crystal  symmetry  case  method  remark  result  measured
Zn$_2$Cd$_3$Se$_3$STe  Cm  -  r2SCAN+SOC  doubtful: it includes the strain energy of another functional's geometry  energy relative to the composition-weighted average of Cd$_3$Zn$_2$Se$_4$Te and Cd$_3$Zn$_2$S$_4$Te in their Imm2 forms -0.384 meV per atom  -
In$_3$Ag$_2$Ir  P2/m  -  HSE06 hybrid DFT  -  formation energy per atom 0.0 eV/atom  -
NiS  Fm$\bar{3}$m  -  HISS  doubtful: a missing or small moment may come from starting with too little spin, or none  D(E) averaged from about 0.4 eV below to about 0.4 eV above E$_F$ 0.469 states/eV per atom; maximum zone-centre vibrational frequency of the computational cell 316.2 cm-1  -
Al$_2$CaC$_2$  P$\bar{3}$m1  -  DFT-LDA  -  formation energy per atom -0.3 eV/atom  -
LiBC  P$\bar{6}$m2  -  DFT-LDA  -  formation energy per atom -0.4 eV/atom  -
CdGaSbTe  Cm  -  HSE06 hybrid DFT  -  mean atomic volume 32 Å^3/atom  -
PbSn$_2$Si  P$\bar{6}$m2  -1% uniaxial deformation along [0001]  r2SCAN meta-GGA  -  a-axis length 4.492 angstrom; length of lattice vector c 14.79 angstrom; crystal density 6.074 g/cm³; average distance from each atom to its closest neighbor 2.684 angstrom; shortest Si nearest-neighbour distance 2.387 angstrom; longest Si bond length in the first coordination shell 2.702 angstrom  -
L12 Mn$_3$Ge  Pm$\bar{3}$m  +2.4% uniaxial deformation along [001]  r2SCAN+SOC  -  net magnetic moment μ 2.4 Bohr magnetons per atom  unstrained Mn3Ge (D0_22, I4/mmm): saturation moment per atom 0.23 μB (298 K, composition Mn3.4Ge)
GaSc$_2$N$_3$  P3m1  -  PET-OMAD-S (machine-learned potential)  -  mean atomic volume 13 Å^3/atom  -
Ca3P2O8  C2/m  -  r2SCAN meta-GGA  -  mean distance between the phosphorus site and the 4 closest atoms 1.540 angstrom  -
LiLu2O3H  Immm  -  MACE-MPA-0 (machine-learned potential)  -  bulk modulus B 132 GPa  -
InGa4AlP6  P3m1  -  PET-OMat-S (machine-learned potential)  -  lowest ω$_{opt}$(Γ) (< 0 if imaginary) 43.49 cm-1  -
BiSb$_3$Te$_6$  Cm  -  PET-OMAD-S+D3(BJ) (machine-learned potential)  -  mean atomic volume 31 Å^3/atom  -
AgIn2NiBiSb  C2  -  DFT-LDA  doubtful: it includes the strain energy of another functional's geometry  energy relative to the composition-weighted average of AgIn$_2$NiBi$_2$ and AgIn$_2$NiSb$_2$ in their F222 forms -1.044 meV per atom  -
TiLi$_2$TeO$_6$  R3  -  MACE-MPA-0 (machine-learned potential)  -  G$_{Hill}$ 27.23 GPa; Hill Young's modulus E$_H$ 72.66 GPa; C11 204.3 GPa; C12 82.30 GPa; C13 13.84 GPa; C33 98.85 GPa  -
Ba$_3$GeS$_5$  P$\bar{4}$3m  -  MACE-MPA-0 (machine-learned potential)  -  bulk modulus B 41 GPa  -